DFT results

crystal; case; functional; remark; thermochemical threshold at 0 K [eV]
the gas-phase ion-pair formation e⁻ + TaHCl2 → TaHCl⁺ + Cl⁻ + e⁻; -; CCSD(T)//ωB97X-D3(BJ); not checked against measurements; 9.23
gas-phase dissociative electron attachment e⁻ + MoEtCl → MoEt⁻ + Cl; -; CCSD(T)//ωB97X-D3(BJ); not checked against measurements; 3.80
reaction AsFCl2(g) + e⁻ → AsCl2(g) + F⁻(g); -; PBE0-D3(BJ)//ωB97X-D3(BJ); not checked against measurements; 1.16
gas-phase ion-pair formation e⁻ + ZrCp → Zr⁺ + Cp⁻ + e⁻; -; r²SCAN-D4//ωB97X-D3(BJ); "not checked against measurements; a ground state's spin is unsure; an atom's spin-orbit lowering may be too small"; 8.96
gas-phase electron-impact dissociative ionization e + HCOCl → ClCO⁺ + H + 2e; -; PBE0-D3(BJ)//ωB97X-D3(BJ); not checked against measurements; 12.20
gas-phase electron-impact dissociative ionization e + SnFCl2 → SnFCl⁺ + Cl + 2e; -; r²SCAN-D4//ωB97X-D3(BJ); not checked against measurements; 12.19
gas-phase ion-pair formation e⁻ + SiMe(OMe)3 → SiMe(OMe)2⁺ + OCH3⁻ + e⁻; -; B2GP-PLYP-D3(BJ)//ωB97X-D3(BJ); not checked against measurements; 9.59
dissociative electron attachment to gas-phase GeH(OH)2 producing GeH(OH)⁻ and OH; -; CCSD(T)//ωB97X-D3(BJ); not checked against measurements; 2.20
gas-phase dissociative electron attachment e⁻ + SnCl3(NHtBu) → SnCl3 + NHtBu⁻; -; ωB97M-V//ωB97X-D3(BJ); not checked against measurements; 2.16
the gas-phase dissociative electron attachment e⁻ + SeF2 → SeF + F⁻; -; B2GP-PLYP-D3(BJ)//ωB97X-D3(BJ); not checked against measurements; 0.12
electron-induced dipolar dissociation of gaseous InClBr2 into Br⁻ and InClBr⁺; -; B2GP-PLYP-D3(BJ)//ωB97X-D3(BJ); not checked against measurements; 7.86
gas-phase dissociative electron attachment e⁻ + MoO2(NEt2) → MoO(NEt2)⁻ + O; -; r²SCAN-D4//ωB97X-D3(BJ); not checked against measurements; 6.22
the gas-phase dissociative ionization e⁻ + SOF → SO⁺ + F + 2 e⁻; -; ωB97M-V//ωB97X-D3(BJ); not checked against measurements; 14.01
gas-phase dissociative electron attachment e⁻ + TaCl(NMe2) → TaCl + NMe2⁻; -; CCSD(T)//ωB97X-D3(BJ); "not checked against measurements; a ground state's spin is unsure"; 3.78
gas-phase dissociative electron attachment e⁻ + NHEt → NEt⁻ + H; parent molecule: ethylaminyl radical; r²SCAN-D4//ωB97X-D3(BJ); not checked against measurements; 3.28
the gas-phase dissociative electron attachment e⁻ + CH2=CMeCOOMe → CH3OC(O)CCH2 + CH3⁻; parent molecule: methyl methacrylate; r²SCAN-D4//ωB97X-D3(BJ); not checked against measurements; 4.08
gas-phase ion-pair formation e⁻ + AlMe(OSiH3) → Al(OSiH3)⁺ + CH3⁻ + e⁻; -; CCSD(T)//ωB97X-D3(BJ); not checked against measurements; 10.20
ion-pair process e⁻ + W(CO)5(OH2) → [W(CO)4(OH2)]⁻ + [CO]⁺ + e⁻ (gas phase); -; ωB97M-V//ωB97X-D3(BJ); not checked against measurements; 14.59
gas-phase ion-pair formation e⁻ + AuMe3(PMe3) → AuMe2(PMe3)⁺ + CH3⁻ + e⁻; -; ωB97M-V//ωB97X-D3(BJ); not checked against measurements; 8.25
the gas-phase dissociative electron attachment e⁻ + TeBr → Te + Br⁻; -; r²SCAN-D4//ωB97X-D3(BJ); not checked against measurements; -0.99
the gas-phase dissociative ionization e⁻ + Se(tBu)Cl → Se(tBu) + Cl⁺ + 2 e⁻; -; PBE0-D3(BJ)//ωB97X-D3(BJ); not checked against measurements; 15.76
electron-induced dipolar dissociation of gaseous GaClI into I⁻ and GaCl⁺; -; CCSD(T)//ωB97X-D3(BJ); not checked against measurements; 7.80
gas-phase dissociative ionization e⁻ + HfCl3(OMe) → HfCl2(OMe) + Cl⁺ + 2 e⁻; -; PBE0-D3(BJ)//ωB97X-D3(BJ); not checked against measurements; 18.21
the gas-phase dissociative ionization e⁻ + AlEt2Cl → AlEt2⁺ + Cl + 2 e⁻; -; r²SCAN-D4//ωB97X-D3(BJ); not checked against measurements; 11.35